Formula; Space group; System; Method; Remark; Result
Ga4AlP5; Imm2; C substituting for P (next to 4 Ga), 10% C; r²SCAN; -; "a-axis lattice constant 3.798 Å; unit cell dimension b 18.99 Å; lattice parameter c 5.368 Å; average distance from the dopant site to its 4 nearest neighbors 2.020 Å; relative change in mean atomic volume -4.744 %"
GaPRu2; P2_1, monoclinic; -; PET-MAD-S 1.6+D3(BJ) (machine-learned potential); -; min. optical phonon freq. at Γ (imag. as negative) 122.6 1/cm
DyLiS2; R-3m, rhombohedral; (11-20) surface, 3.9 Å thick; GGA-PBE; -; ionization potential 5.0 eV
AlGaPSb; R3m, rhombohedral; neutral Al vacancy defect, (0001) biaxial strain ε = -2.25% (indexed on the ordered crystal's axes), 28 atoms per cell, elemental reference states; r²SCAN; -; ΔE_f 1.3 eV
CHf3N2; C2/m, monoclinic; -; PET-OMAD-S (machine-learned potential); -; min. optical phonon freq. at Γ (imag. as negative) 106.5 1/cm
Pt3Ge2; Cmcm; -; RPBE; -; DOS within ~0.4 eV of E_F 0.398 states/eV per atom
ZrSiN2F2; Fdd2; (010) surface, 9.8 Å film; HSE06@PBE; -; computed direct gap E_g,dir 4.229 eV
delta-hafnium mononitride; -; (110) surface, 9.5 Å thick; GGA-PBEsol; -; "average nearest-neighbour interatomic distance 2.182 Å; slab thickness between the outermost nuclei 7.794 Å; separation of the closest pair of atoms 2.138 Å"
Ir3Rh; I4/mmm; (100) surface, 5.7 Å film; GGA-PBE; doubtful: it includes the strain energy of another functional's geometry; surface formation energy 2.8 J m-2
ordered Sn0.125Ge0.875; P3m1, trigonal; Bi replacing Sn, substituted fraction x = 1/4; GGA-PBEsol; -; energy of substitution 0.8 eV
CoMnV2; P4/mmm, tetragonal; (110) surface, 8.1 Å thick; rev-vdW-DF2; -; "DOS within ~0.2 eV of E_F 0.947 states/eV per atom; spin polarization near E_F 22.54 %; largest atomic spin magnetic moment 0.791 Bohr magnetons"
SiCO4; C2221; (110) surface, 9.0 Å film; RPBE; -; computed direct gap E_g,dir 4.948 eV